Simulation summary

compound & space group & case & theory & remark & result \\
\hline
SrNi$_3$Ge$_2$ & P6$_3$/mmc & (10-10) facet, 6.9 Å film & HSE & - & N(E) within ~0.2 eV of E$_F$ 0.510 states/eV per atom \\
MgSn$_2$ & P-62m & - & AM05 & - & N(E) within ~0.4 eV of E$_F$ 0.516 states/eV per atom \\
tetragonal Pt$_2$Si & - & Cu$_{Si}$, 1 in 8 & r²SCAN & - & mean distance between the dopant and its 8 nearest neighbours 2.508 Å \\
Hg$_3$Zn$_5$S$_4$Te$_4$ & Pm & S$_{Hg}^{0}$ (next to 4 S), 32-atom cell & LMBJ & - & calculated widest DOS gap near the Fermi level E$_F$ 1.017 eV; calculated HOMO-LUMO gap 1.017 eV \\
TaAu$_2$Cu & P4mm & (110) facet, 10.1 Å film & r²SCAN & - & N(E) within ~0.2 eV of E$_F$ 0.616 states/eV per atom \\
h-Fe$_3$O$_4$ & Cmcm & Si$_{Fe}$ (site 1 of 2), 1 in 18 & r²SCAN & not the ground state; doubtful: the cells may differ in a second way, such as a distortion that only some of them made, so their differences needn't come from the stated change & length of lattice vector a 2.928 Å; b lattice parameter 9.702 Å; c-axis length 9.724 Å; mean distance between the dopant and its 6 nearest neighbours 1.819 Å; ΔV/V (per-atom volumes) 0.648 % \\
Ag3NO3Se & R3c & Br substituting for Se, 1 in 4 & DD-r²SCANH & - & calculated HOMO-LUMO gap 0.000 eV; net spin magnetization integrated over the cell 1 μ_B; maximum local spin moment 0.285 μ_B \\
ReO$_2$F$_3$ & P2$_1$/c & Mo$_{Re}$, 1 in 8 & r²SCAN+rVV10 & - & length of lattice vector a 5.367 Å; b lattice parameter 4.852 Å; c-axis length 12.31 Å; mean distance between the dopant and its 4 nearest neighbours 1.796 Å; ΔV/V (per-atom volumes) 0.587 % \\
cubic Cs₂WBr₆ (111) surface & Fm3̄m & film thickness 18.3 Å & r²SCAN+D3(BJ)-ATM & - & surface energy σ 0.15 J m-2 \\
Mg2Sc3Ag3 & C2/m & neutral Ag vacancy (14-fold site), 32-atom cell, from the pure elements & HSE & doubtful: it includes the strain energy of another functional's geometry & formation energy E$_f$ 1.44 eV \\
AgSn$_4$Sb$_5$ & I4/mmm & - & PET-OMat-S (machine-learned potential) & - & bulk modulus B$_0$ 53 GPa \\
Sc2ZrIn & I4/mmm & (100) surface, 6.6 Å film & r²SCAN & - & N(E) within ~0.2 eV of E$_F$ 1.576 states/eV per atom \\
Ba$_3$SrTa$_2$O$_9$ & P-3m1 & Zn$_{Ta}$, 1 in 4 & optPBE-vdW & doubtful: it includes the strain energy of another functional's geometry & substitution energy E$_{sub}$ 10.94 eV \\
Ru$_2$Rh & P-3m1 & - & r²SCAN & - & length of lattice vector a 2.702 Å; c-axis length 12.88 Å \\
Bi$_2$AsTe & R-3m & (10-10) facet, 3.9 Å film & r²SCAN & doubtful & work function φ 4.77 eV \\
BaPdGe & P2$_1$3 & (001) facet, 10.1 Å film & r²SCAN+D3(BJ) & - & N(E) within ~0.2 eV of E$_F$ 0.615 states/eV per atom \\
Ba$_2$SrMg & P4mm & (110) facet, 15.0 Å film & BEEF-vdW & - & work function φ 2.68 eV \\
Ti$_5$In & Amm2 & - & AM05 & doubtful: it includes the strain energy of another functional's geometry & ΔE$_f$ -0.05 eV/atom \\
YPd2Ga & Pnma & (001) surface, 8.3 Å film & HSE & doubtful: it includes the strain energy of another functional's geometry & surface energy σ 1.36 J m-2 \\
perovskite LaYO$_3$ & - & (001) facet, 8.8 Å film & r²SCAN & - & EA 1.61 eV \\
Zr$_8$Au & I4/mmm & - & BEEF-vdW & - & N(E) within ~0.2 eV of E$_F$ 1.355 states/eV per atom \\
Nb10FeCo & I4/mmm & - & GGA-PBEsol & - & N(E) within ~0.4 eV of E$_F$ 1.052 states/eV per atom; spin polarisation near the Fermi level 1.37 %; maximum local spin moment 0.611 μ_B; ΔE$_{mix}$ vs. P4/mmm Nb$_5$Fe and P4/mmm Nb$_5$Co 3.344 meV/atom \\
Nb2GaC & R-3m & - & rev-vdW-DF2 & - & N(E) within ~0.2 eV of E$_F$ 0.444 states/eV per atom; avg. Fermi velocity v$_F$ 4.849 10⁵ m/s \\
KNa$_2$AsI$_6$ & R3 & - & vdW-DF-cx & - & calculated widest DOS gap near the Fermi level E$_F$ 2.489 eV; calculated HOMO-LUMO gap 2.489 eV \\
Fe$_2$CoPt$_9$ & P4/mmm & Pt$_{Fe}^{0}$, 48-atom cell, from the pure elements & r²SCAN & not the ground state & formation energy E$_f$ 1.11 eV \\
Au$_3$Cu$_2$ & C2/m & - & PET-MAD-S 1.6 (machine-learned potential) & - & ΔE$_f$ -0.01 eV/atom \\
Ag2SiS3 & Cmc21 & - & HSE12s & - & electron band mass 0.25 m0 \\
rutile SnO$_2$ & - & Te$_{Sn}$, 1 in 8 & r²SCAN+rVV10 & doubtful: it includes the strain energy of another functional's geometry & substitution energy E$_{sub}$ 3.63 eV \\
V$_3$AsN & Cmcm & (110) facet, 8.8 Å film & GGA-PBEsol & - & surface energy σ 2.12 J m-2 \\
CoPdNi & P3m1 & - & MACE-MPA-0 (machine-learned potential) & - & bulk modulus B$_0$ 182 GPa \\
In$_3$GaAl$_4$As$_8$ & Cm & Ga$_{As}^{0}$ (site 2 of 8), 32-atom cell & GGA-PBEsol & doubtful & net spin magnetization integrated over the cell 0.192 μ_B; maximum local spin moment 0.021 μ_B \\
Y$_2$Sc$_4$Al$_3$InN$_{10}$ & C2/m & - & SevenNet-0 (machine-learned potential) & - & transverse sound velocity v$_t$ of the polycrystalline aggregate 4.450 km/s; Debye temperature from elastic wave velocities 654.7 K \\